NiLaSiN (No. 129)
functional: r2SCAN meta-GGA
lattice constant a: 3.827 Å
lattice constant c: 8.325 Å

SnCuAg₂Se₄ (No. 121)
functional: r2SCAN meta-GGA
lattice constant a: 5.705 Å
lattice constant c: 12.48 Å

VCr6 (C2/m)
functional: DFT (PBEsol)
lattice constant a: 6.942 Å
lattice constant b: 4.001 Å
lattice constant c: 6.171 Å
density: 7.585 g/cm³
mean distance to the nearest neighbour: 2.429 Å
mean distance from Cr to its 8 nearest neighbours: 2.451 Å

ZrHf₃C₄ (No. 123)
functional: r2SCAN meta-GGA
lattice constant a: 3.295 Å
lattice constant c: 9.314 Å

TlAgS (No. 62)
functional: DFT (PBEsol)
lattice constant a: 8.886 Å
lattice constant b: 4.340 Å
lattice constant c: 7.141 Å
density: 8.304 g/cm³
mean distance to the nearest neighbour: 2.692 Å
shortest distance between two atoms: 2.475 Å

ZnCu₇ (No. 225), gold replacing zinc (AuZn), on 1 of 4 sublattice sites
functional: r2SCAN meta-GGA
lattice constant a: 7.232 Å
mean distance from the doped site to its 12 nearest neighbours: 2.606 Å
change in volume per atom: 1.338 %

Al4PAs2Sb (I-42m)
functional: r2SCAN meta-GGA
lattice constant a: 5.759 Å
lattice constant c: 11.45 Å

NbTiC₂ (No. 123)
functional: r2SCAN meta-GGA
lattice constant a: 3.123 Å
lattice constant c: 4.408 Å
density: 6.366 g/cm³
mean distance to the nearest neighbour: 2.204 Å
shortest distance between two atoms: 2.204 Å